First-principles data

DFT (r2SCAN) gives SrMgAg$_2$Au$_3$ (C2) an avg. NN distance at the Sr site (20 neighbors) of 3.520 Å.